DFT results

Calculations on an extra Cu atom in amorphous MgSiO3 (Fermi level at mid-gap) with DD-PBE0 on r2SCAN geometries (remark: not checked against measurements; a learned potential made the glass) yield a most stable charge state of 1 e.
With r2SCAN + Boltzmann transport with a constant mean free path, we obtain for L12 TaRh<sub>3</sub> (r2SCAN lattice parameters and atomic positions) (remark: this method missed its lab check; the bands' parts of the mean Hall coefficient nearly cancel, so unequal scattering could change even its sign) a 1/(e·abs(mean R<sub>H</sub>)) at 295 K of 6.15 ×10²² cm⁻³ and a Hall mobility per nanometre of carrier mean free path (T = 295 K) of 1.02 cm² V⁻¹ s⁻¹.
Calculations on 2 H added to a Ga vacancy near the interface of a-Al<sub>2</sub>O<sub>3</sub> deposited on a-InGa<sub>3</sub>Zn<sub>2</sub>O<sub>8</sub> (2.2 Å from interface 1 on the amorphous InGa<sub>3</sub>Zn<sub>2</sub>O<sub>8</sub> side) with r2SCAN (remark: one site in one model; the defect moves or rebonds away from this site; not checked against measurements) yield a ΔE<sub>pass</sub> relative to H<sub>2</sub> molecules, E<sub>F</sub> at mid-gap of a-InGa<sub>3</sub>Zn<sub>2</sub>O<sub>8</sub> (negative = exothermic) of -4.09 eV.
With HISS + transition-state theory with r2SCAN prefactors, we obtain for hydrogen interstitial defect in a-In-Ga-O, In/Ga = 1/5 (180-atom supercell, sample 5) (remark: a learned potential made the glass; the activation energy is too high, to judge by measurements) an E<sub>a</sub>(D) of the defect (q = +1, 100–400 °C) of 1.44 eV and a base-10 logarithm of the diffusivity prefactor D<sub>0</sub> in cm²/s in the +1 charge state, 100–400 °C of -0.6.
With transition-state theory on rev-vdW-DF2//r2SCAN+rVV10, we obtain for bis(cyclopentadienyl)ruthenium adsorbed on a full inhibitor layer of butanethiol (bound by BuSH → C4H9S* + ½ H2; 5.7 per nm²) on clean ruthenium (0001) surface (1.57 nm² supercell, gas pressure 10 Pa) (remark: not checked against measurements; with estimated vibrations) a log₁₀ of the equilibrium fractional surface coverage of the undissociated molecule at 250 °C, reactions excluded of -8.2.
With RPBE//rev-vdW-DF2, we obtain for the I-transfer step from adsorbed AlHI<sub>2</sub> to the Cu(111) surface, AlHI<sub>2</sub>* → AlHI* + I* (remark: this method puts whole depositions too far uphill; an adsorbate has partly split) a ΔE<sub>rxn</sub> (species adsorbed separately) of 0.03 eV.
Calculations on CsCl-type LuPd (space group Pm-3m, No. 221) (r2SCAN lattice parameters and atomic positions) with LAK yield a ρλ at constant λ of 8.40 ×10⁻¹⁶ Ω m².
Calculations on the gas-phase ligand-exchange TS for Nb(CH<sub>3</sub>O)<sub>5</sub> + SiH<sub>2</sub>Cl<sub>2</sub> → Nb(CH<sub>3</sub>O)<sub>4</sub>Cl + SiH<sub>2</sub>ClOCH<sub>3</sub> (singlet PES, step 2/2) with ωB97X-D3(BJ) yield an unsigned imaginary frequency ν<sub>i</sub> of 98 cm^-1 and a Hirshfeld charge of the first reactant fragment of 0.20 e.
Calculations on a single gas-phase pair of neutral Rb and Os atoms (lowest unrestricted SCF solution located) with scalar-relativistic r2SCAN yield a ⟨S²⟩ value at R = 1.4 Å of 0.76, a ⟨S²⟩ value at R = 1.5 Å of 0.75, a ⟨S²⟩ value at R = 1.6 Å of 0.75, a ⟨S²⟩ value at R = 1.8 Å of 0.76, a ⟨S²⟩ value at R = 2 Å of 0.79 and a ⟨S²⟩ value at R = 2.2 Å of 3.81.
Calculations on an O atom (bonded to 3 In and 1 Zn; 3.37 Å from the defect) at an O vacancy (charge +2; the missing O was bonded to 2 In, 1 Ga and 1 Zn; nearest metals Ga at 2.0 Å, In at 2.1 Å, In at 2.5 Å, Zn at 2.6 Å and Zn at 3.2 Å) in amorphous oxide with a metal composition of In:Ga:Zn = 4:2:3 with LAK on r2SCAN geometries (remark: such values missed their lab check; a learned potential made the glass) yield a ¹⁷O quadrupole coupling constant (C_Q) of 2.15 MHz.
With r2SCAN-D4//ωB97X-D3(BJ), we obtain for the gas-phase dissociative ionization e⁻ + InMe2(hfac) → InMe2⁺ + hfac + 2 e⁻ (hfac: hexafluoroacetylacetonato) (remark: not checked against measurements) a thermochemical threshold at 0 K of 10.27 eV.
Calculations on H interstitial in amorphous InGaZnO<sub>4</sub> (cooling rate 3 K/ps) (simulation cell of 168 atoms, sample ID 8, Fermi level at the conduction band bottom, energies vs. ½H<sub>2</sub>) with HSE06 (remark: a learned potential made the glass; not checked against measurements; includes a lasting rearrangement of the glass) yield a minimum E<sub>form</sub> over sites (q = -1, hydroxyl next to 2 trapped electrons) of 0.56 eV.
With ωB97X-D3(BJ), we obtain for the transition state of the gas-phase protolysis Co(tmeda)Cl2 + HI → Co(tmeda)ClI + HCl (quartet path; tmeda: tetramethylethylenediamine) a Co-Cl distance (breaking bond) of 2.40 Å, a Mayer bond order of the scissile cobalt–chlorine bond of 0.54, a H-I distance (breaking bond) of 1.83 Å, a Mayer bond order of the scissile hydrogen–iodine bond of 0.55, a length of the forming Co–I bond of 2.85 Å and a Mayer bond order between the bond-forming Co and I atoms of 0.43.
Calculations on the reaction WO(OH)* + H* → WO* + H<sub>2</sub>O* on the W(110) surface with RPBE//rev-vdW-DF2 (remark: the saddle is only one stage's, and another may be higher; DFT didn't follow the whole path) yield a transition-state energy relative to the separately adsorbed reactants of 2.37 eV.
Calculations on Ti at the Σ11 (113)[1-10] symmetric tilt grain boundary in fcc Rh (one solute atom per 0.84 nm²) with RPBE (remark: only its sign in r2SCAN was checked against measurements) yield a Rice-Wang change in work of separation per solute atom, solute left in its as-cleaved position (negative if embrittling) of 0.09 eV.
Calculations on the reactant complex of the gas-phase reaction Ru(C2H5)Cp(CO)2 + Si(OH)(NH2)3 → Ru(OSi(NH2)3)(C2H5)(CO)2 + CpH (singlet; second reactant: a molecular model of a silanol on nitride; surface modeled: silicon nitride) with r2SCAN-D4//ωB97X-D3(BJ) (remark: not checked against measurements) yield a relative enthalpy at 298 K (vs. separated reactants) of -26.2 kJ/mol.
Calculations on the W interstitial in diamond cubic Si (charge +1, spin 1/2, about C3v symmetry, nucleus: Si with 4 Si at 2.34 to 2.38 Å and 1 W at 2.50 Å, 2.5 Å from the atom with the most spin) with DD-PBE0 on HSE06 geometries (remark: sensitive to the k-mesh; rough, as it's sensitive to the k-mesh; the isotropic part lacks core polarization) yield an isotropic hyperfine constant a(²⁹Si) of 27.3 MHz and an A<sub>dip</sub>(²⁹Si) (A∥ = A<sub>iso</sub> + 2A_dip) of -1.16 MHz.
Calculations on Sc on In's site in bixbyite In2O3 (space group Ia-3) (charge +1, spin 1/2, on the In site with 6 O at a mean 2.19 Å, about C1 symmetry, nucleus: Sc with 6 O at 2.06 to 2.21 Å, part of the defect, 2.19 Å from the atom with the most spin) with HSE06 (remark: not checked against measurements) yield a ⁴⁵Sc quadrupolar coupling constant C<sub>Q</sub> of -21.5 MHz and a quadrupolar asymmetry parameter η<sub>Q</sub> of 0.63.
With HSE06 on r2SCAN geometries, we obtain for an O vacancy (charge +1; the missing O was bonded to 1 In, 1 Ga and 1 Zn; nearest metals Ga at 1.9 Å, Zn at 2.0 Å, In at 2.6 Å, In at 3.1 Å and Ga at 3.4 Å) in amorphous oxide with a metal composition of In:Ga:Zn = 1:2:1 (remark: not checked against measurements; a learned potential made the glass; this form is never the stable one in HSE06) a standard deviation σ of the entire In, Ga and H hyperfine pattern in ESR of 773.8 mT, a standard deviation of the full EPR spectrum due to In, Ga and H hyperfine splittings excluding the largest-contributing nucleus of 17.7 mT and a spin-density participation ratio normalised to a cell of about 170 atoms of 0.023.
With r2SCAN+rVV10, we obtain for Ca-Hf codoped zincblende Al<sub>0.75</sub>Sc<sub>0.25</sub>N with 2.08% and 2.08% of the cations replaced, respectively (zero external stress, random alloy modelled by one Al<sub>34</sub>Sc<sub>12</sub>HfCaN<sub>48</sub> SQS) an effective coordination number of aluminum of 4.0, an average bond length of Al of 1.910 Å, an effective coordination number of scandium of 4.0, an average bond length of Sc of 2.067 Å, an effective coordination number of calcium of 4.0 and an average bond length of Ca of 2.229 Å.
Calculations on epsilon1-Cu<sub>3</sub>Ge (a < b setting) with LAK (remark: not checked against measurements) yield a product of bulk resistivity and electron mean free path for current along a, with constant mean free path of 8.64 ×10⁻¹⁶ Ω m², a (ρ₀λ)_b, constant mean free path of 9.30 ×10⁻¹⁶ Ω m², a ρ₀λ product along c (constant mean free path approximation) of 10.8 ×10⁻¹⁶ Ω m² and a ρλ averaged over directions at constant λ of 9.50 ×10⁻¹⁶ Ω m².
With HISS, we obtain for substitutional Rh on the Si site in 4H-SiC (space group P6<sub>3</sub>mc, No. 186) (Si_h site, net magnetic moment 1 μB when the charge is 0 and 2 μB when it is -1) (remark: such values missed their lab check) a relaxation energy in charge state 0, from the equilibrium geometry of charge state -1 of 0.35 eV, a S<sub>HR</sub> in charge state 0, from the geometry of charge state -1 of 5.0, an effective harmonic phonon energy of the q = 0 potential energy curve in the 0/-1 configuration coordinate diagram of 63 meV, a relaxation energy in charge state -1, from the equilibrium geometry of charge state 0 of 0.36 eV, a S<sub>HR</sub> in charge state -1, from the geometry of charge state 0 of 5.0 and an effective harmonic phonon energy of the q = -1 potential energy curve in the 0/-1 configuration coordinate diagram of 64 meV.
Calculations on the Mn interstitial in wurtzite ZnO with HSE06 (remark: a lower state may be missing; less sure for a partly filled d or f shell; the host's gap may be too narrow; this method missed its lab check) yield a charge-state transition level (2+/3+) referenced to the VBM of 0.38 eV and a charge-state transition level (2+/3+) under the CBM of 2.17 eV.
Calculations on P on N's site next to interstitial F in wurtzite GaN (space group P63mc) (charge 0, spin 1/2, about Cs symmetry, nucleus: Ga with 3 N at 1.94 Å and 1 P at 2.25 Å, 2.25 Å from the atom with the most spin, mean of 2 alike) with HSE06 (remark: this charge is never the stable one; the isotropic part lacks core polarization) yield a smallest-magnitude principal value of the ⁶⁹Ga hyperfine tensor of -6.50 MHz, an intermediate-magnitude principal value of the ⁶⁹Ga hyperfine tensor of -14.4 MHz and a largest-magnitude principal value of the ⁶⁹Ga hyperfine tensor of -15.2 MHz.
Calculations on a top Ti atom (originally bonded to 5 O) carrying 3 CH3COO (the surface has 3 H on its O atoms) on bare rutile TiO2(110) (1.15 nm² cell) with r2SCAN+rVV10 (remark: a state may be metastable; sensitive to the slab's thickness) yield a Bader atomic charge of Ti of 2.36 e, a total Bader charge on the ligands of -1.90 e, an outward displacement of the Ti atom of 1.82 Å, a shortest Ti–surface bond length of 1.87 Å and a CN of Ti to the surface (remaining bonds, excluding ligands) of 3.
With ωB97M-V//ωB97X-D3(BJ), we obtain for the DEA reaction of an isolated Pd(PF<sub>3</sub>) molecule yielding Pd⁻ and neutral PF<sub>3</sub> (remark: not checked against measurements) a thermochemical threshold at 0 K of 1.50 eV.
With HISS, we obtain for Sn_Ga + H near the interface of amorphous HfO<sub>2</sub> on amorphous InGa<sub>3</sub>Zn<sub>2</sub>O<sub>8</sub> (1.4 Å from interface 1 on the amorphous InGa<sub>3</sub>Zn<sub>2</sub>O<sub>8</sub> side) (remark: one site in one model; shallow levels aren't counted; the passivant doesn't stay bonded at the defect; includes a wider rearrangement of the stack) a q for E<sub>VBM</sub> ≤ E<sub>F</sub> ≤ E<sub>CBM</sub> in a-InGa<sub>3</sub>Zn<sub>2</sub>O<sub>8</sub> of 2 e.
Calculations on substitutional Se on the O site in monoclinic HfO<sub>2</sub> (space group P2<sub>1</sub>/c, No. 14) (O site in a shell of 4 Hf, mean radius 2.20 Å, charge states +6 and +5 with net moments of 0 μB and 1 μB respectively, the +6 state being metastable) with r2SCAN (remark: it has rearranged away from the named sites; one charge is never the lowest (negative U); an unsure charge correction; one charge would lose its carrier to a band; this method missed its lab check) yield a charge-state transition level (5+/6+) referenced to the VBM of -0.36 eV and a charge-state transition level (5+/6+) under the CBM of 4.95 eV.
Calculations on W on Al's site in wurtzite AlN (space group P63mc) (charge +3, no free-carrier scattering, 1e20 defects/cm³) with HSE06 (partly with r2SCAN force constants) + T-matrix and Boltzmann transport (remark: the same calculation in r2SCAN missed its lab check on dopants that give free carriers; the defect's scattering is probably a little low) yield an average phonon-defect scattering rate at 2 THz of 8.0 ns⁻¹, an average phonon-defect scattering rate at 3 THz of 140 ns⁻¹, an average phonon-defect scattering rate at 4 THz of 440 ns⁻¹, an average phonon-defect scattering rate at 6 THz of 140 ns⁻¹, an average phonon-defect scattering rate at 8 THz of 150 ns⁻¹ and an average phonon-defect scattering rate at 12 THz of 200 ns⁻¹.
Calculations on polar Pca2₁ ZrO<sub>2</sub> containing Ba on 3.12% of cation sites together with compensating O-site vacancies on 1.56% of O sites (one Zr<sub>31</sub>BaO<sub>63</sub> quasi-random supercell as a single-domain (111) film, equibiaxial strain of +1%, Voigt axes set with 1 on the long axis and 3 on the polarization vector counted from the fluorite structure) with r2SCAN+rVV10 (remark: not checked against measurements) yield a C44 of 82 GPa, a C55 of 75 GPa and a C66 of 106 GPa.
Calculations on the reaction Mo(CO)6 → Mo(CO)5* + CO at a full inhibitor layer of acetic acid (bound by AcOH + OH* → C2H3O2* + H2O; 3.4 per nm²), less one molecule per cell, on a-SiO<sub>2</sub> with a surface OH coverage of 4.1 per nm² (1.45 nm² surface unit cell) with r2SCAN+rVV10 (remark: one patch of a glass that a learned potential made; the slab has a lower form) yield a Bader charge on the reacting O atom in the transition state of -1.67 e, a Bader charge on the reacting Mo atom in the transition state of 1.42 e and a Bader charge on the reacting C atom in the transition state of 1.19 e.
Calculations on the gas-phase reaction MoH6 + NH3 → MoH5(NH2) + H2 with transition-state theory on ωB97M(2)//PBE0-D3(BJ) (remark: not checked against measurements; the reactants first form a complex; the barrier from the reactants' complex may be much higher) yield a common logarithm of the pseudo-unimolecular rate constant in s⁻¹ at 200 °C with the co-reactant at 100 Pa of 6.4, a common logarithm of the pseudo-unimolecular rate constant in s⁻¹ at 300 °C with the co-reactant at 100 Pa of 6.0 and a common logarithm of the pseudo-unimolecular rate constant in s⁻¹ at 400 °C with the co-reactant at 100 Pa of 5.7.